First-principles data

formula, space group, case, functional, remark, result
monoclinic HfO2, P21/c, "interstitial Ni atom (Ni_{i}), lowest formation energy configuration for each q", DD-r2SCAN, the supercell may bias an open shell's anisotropy; not checked against measurements, "slope of defect formation energy vs. (001) biaxial tensile strain, charge state +1, Fermi level at VBM -125 meV/%; strain coefficient of the formation energy for uniaxial stress along [100], tension positive, charge state q = +1, EF = VBM -56 meV/%"
4H-SiC, -, "Ir substituting for Si (Ir_{Si}), 4H polytype, charge -2, spin 3/2, on the hexagonal site of Si, about C3v symmetry, nucleus: Si with 4 C at 1.83 to 1.90 Å, 3.09 Å from the atom with the most spin, mean of 3 alike", DFT-HSE06, the isotropic part lacks core polarization, ²⁹Si isotropic hf coupling (Axx + Ayy + Azz)/3 -9.12 MHz; anisotropic part b of the silicon-29 hyperfine interaction (where A∥ = a + 2b) -0.38 MHz
first-formed intermediate in the aqueous reaction of OH⁻ with the SiGe model cluster Si(GeH3)(OH)2-GeH3 that breaks the silicon–germanium bond, -, "1 further explicit water, etchant at 1 mol/L, associative path; at this point: adduct", B3LYP-D4/C-PCM, -, interatomic distance r(Si-Ge) for the bond to the departing group 2.414 angstrom
H adatom on a freestanding WSi2N4 monolayer, -, -, r2SCAN+rVV10, not checked against measurements, binding energy of the free neutral atom to the sheet (positive if bound) 0.76 eV
amorphous In-Ga-O with In:Ga = 1:2, -, "O atom (neighbours Ga at 1.86 Å (which has 4 O), In at 2.02 Å (4 O), In at 2.34 Å (5 O); 1.7 Å from the defect) at an O vacancy (charge +2; the missing O was bonded to 2 In and 1 Ga; nearest metals In at 1.6 Å, Ga at 2.6 Å, In at 2.6 Å, Ga at 3.1 Å and Ga at 3.6 Å)", DFT-r2SCAN, "not checked against measurements; a learned potential made the glass; includes a lasting rearrangement of the glass; without the cell's charged background, about 0.2 eV higher per unit of positive charge; with the core hole its sign may differ", initial-state O 1s core-level binding energy shift relative to the O average in the defect-free film 0.36 eV; defect-induced initial-state shift in the O 1s binding energy of the same atom 1.32 eV
the gas-phase dissociation Zn(allyl)2⁻ → Zn(allyl)⁻ + allyl, -, -, ωB97M-V//ωB97X-D3(BJ), not checked against measurements, 0 K dissociation energy 1.19 eV
a single W adatom on bare NiAl(110), -, -, r2SCAN+rVV10, this method missed its lab check on metal adatoms, "adatom adsorption energy E_ads (gas-phase atom as zero, negative if bound) -4.213 eV"
Si2N2O, -, "N primary knock-on atom (PKA), sinoite, lattice axes ordered c < b < a, site with 3 bonds to Si, 200-atom cell, 0 K, primary knock-on directed roughly 3° off one of its bonds, towards the atom at its other end, 3° from the nearest bond direction, 167° from the c axis, line passing 0.1 Å from the Si atom 1.7 Å ahead", r2SCAN molecular dynamics, -, max. PKA displacement (E_PKA = 35.7 eV) 1.39 angstrom; max. PKA displacement (E_PKA = 42.8 eV) 1.66 angstrom; max. PKA displacement (E_PKA = 51.4 eV) 2.92 angstrom; max. PKA displacement (E_PKA = 61.6 eV) 3.07 angstrom; max. PKA displacement (E_PKA = 67.5 eV) 3.18 angstrom; max. PKA displacement (E_PKA = 74 eV) 3.30 angstrom
"hydroxylated α-cristobalite SiO2(101) (single silanols, 4.9 OH/nm²)", -, "band of the S-H stretch of SH bonded to Hf (one mode per cell) at the reacting site after the step O-HfBr3* + H2S → O-HfBr2(SH)* + HBr (earlier: HfBr4 binds at O-H and loses Br as HBr), in-plane cell area of 1.6 nm²", HSE06-D3(BJ), the product may have lower forms, d_avg of the bonds involved in the stretching mode 1.341 angstrom
wurtzite AlN, P63mc, "Ca on Al's site next to Mg on Al's site, charge -1, spin 1/2, about Cs symmetry, nucleus: N with 2 Al at 1.86 Å, 1 Mg at 2.08 Å and 1 Ca at 2.19 Å, with the most spin", DFT-HSE06, -, principal component of A(¹⁴N) with the smallest absolute value -14.9 MHz; principal component of A(¹⁴N) with the second-largest magnitude -15.3 MHz; A(¹⁴N) principal value (largest in magnitude) 94.1 MHz; core spin-polarisation contribution to the ¹⁴N Fermi contact term -36.1 MHz
Mn at the Σ5(001) twist GB in fcc Cu, -, 1.56 solutes per nm² of boundary, DFT-r2SCAN, this method missed its lab check, "impurity segregation energy at its preferred segregation site, relative to its preferred site in bulk copper (negative if bound) -0.24 eV"
amorphous In-Ga-Zn oxide (In:Ga:Zn = 1:3:6), -, "O atom (neighbours Zn at 1.92 Å (which has 4 O), Zn at 1.99 Å (4 O), Zn at 2.07 Å (5 O), In at 2.14 Å (5 O)), defect-free, quenched sample 7, 1 eV broadening, energy scale calibrated to ZnO's measured peak", r2SCAN with half a core hole, such values missed their lab check; a learned potential made the glass, X-ray absorption onset E_onset at the O K edge (0.25 Mb criterion) 531.71 eV; center of gravity of the O K-edge absorption from 528 to 548 eV 538.87 eV; O K-edge NEXAFS peak position (1st of 3) 533.9 eV; photon energy of O K-edge absorption peak 2 of 3 537.8 eV; O K-edge photoabsorption peak location (no. 3 of 3) 541.7 eV
amorphous indium gallium zinc oxide with an atomic ratio of In:Ga:Zn = 3:1:1, -, "O atom (bonded to 3 In and 1 Ga; 3.02 Å from the defect) at an O vacancy holding one H (charge -1; as H on metal; the missing O was bonded to 4 In; nearest metals In at 2.2 Å, In at 2.3 Å, In at 2.5 Å, In at 2.6 Å and Ga at 3.5 Å)", LAK on r2SCAN geometries, "such values missed their lab check; a learned potential made the glass; it may ionize in a larger cell; metals trap two of the electrons, and in HSE06 such forms are almost never as stable as charge +1; the sign means little, as η is near 1", ¹⁷O QCC (C_Q) 0.81 MHz
V_O + F near the interface of o-Hf0.5Zr0.5O2(100) on amorphous SiO2, -, offset 1.8 Å from interface no. 1 toward the interior of the orthorhombic Hf0.5Zr0.5O2, DFT-HSE06, one site in one model; this method missed its lab check, "91Zr isotropic hyperfine interaction at the main spin-bearing atom, charge state 0 60.8 MHz"
Ni3Al, Pm-3m, "interstitial P atom (P_{i}), P_P2 = 1 bar, solid solution only, compounds not considered", r2SCAN+rVV10 on rescaled r2SCAN geometries, "not checked against measurements; run without spin, though r2SCAN would give the crystal moments", log10 of the phosphorus solubility (atoms per host atom) at 800 °C -2.9
amorphous Ga-Zn-O with Ga:Zn = 2:1, -, "O atom (bonded to 3 Ga; 2.96 Å from the defect) at an O vacancy holding two H (charge +2; as one H on metal and a hydroxyl; the missing O was bonded to 2 Ga and 1 Zn; nearest metals Ga at 1.8 Å, Ga at 1.9 Å, Zn at 3.2 Å, Ga at 3.4 Å and Ga at 3.5 Å)", DFT-r2SCAN, "not checked against measurements; a learned potential made the glass; without the cell's charged background, about 0.2 eV higher per unit of positive charge; with the core hole its sign may differ", initial-state O 1s core-level binding energy shift relative to the O average in the defect-free film 0.53 eV; defect-induced initial-state shift in the O 1s binding energy of the same atom 0.12 eV